| Crystal | Symmetry | Case | Functional | V/N [Å3/atom] |
|---|---|---|---|---|
| Zr₃W | Immm | - | HSEsol+SOC | 20.6 |
| Ti₅WIn₂ | I4/mmm | - | vdW-DF3-opt1 | 17.3 |
| Al₃BN₂P₂ | P4̄m2 | (001) biaxial strain, ε = +2.4% | DFT-HSE06 | 13.1 |
| In₂YSi₂ | I4/mmm | - | PET-MAD-S 1.6 (machine-learned potential) | 22.4 |